First-principles data

crystal; system; theory; remark; result
gaseous PdMe2(PMe3); name: dimethyl(trimethylphosphine)palladium; ωB97M-V//ωB97X-D3(BJ); -; root-mean-square radius of the extra electron's orbital in the relaxed anion 2.4 Å
the reaction SiHCl3* → SiCl3* + H* on Si-terminated Mo3Si(110) precovered with 8.9 C per nm²; 1.35 nm² cell; RPBE//rev-vdW-DF2; "not checked against measurements; the surface itself rearranges; an adsorbed state may be short-lived; may include a further rebuilding of the surface"; reaction energy (each species adsorbed separately) -1.04 eV
α-cristobalite SiO2(101) surface with 4.9 single silanol groups per nm²; "band of the bend of OH bonded to Si (mixed with the Si-O stretch of OH bonded to Si; motion of the slab's own bonds; 5 modes per cell) at the reacting site after the step Zr-O-H* + HfCl4 → Zr-O-HfCl3* + HCl (earlier: ZrCl4 binds at O-H and loses Cl as HCl, then H2O replaces the grafted group's Cl with OH, releasing HCl (three times)), A_cell = 1.6 nm²"; rev-vdW-DF2; "not checked against measurements; the product may have lower forms"; infrared intensity (per cell, field normal to the surface) 290 km/mol
gas-phase oxidative addition Ir(hfac)(CO) + CH3OH → IrH(CH3O)(hfac)(CO); hfac: hexafluoroacetylacetonate; ωB97M-V//ωB97X-D3(BJ); this method missed its lab check on activation energies; activation enthalpy at 298 K (from separated reactants, singlet path) -50.5 kJ/mol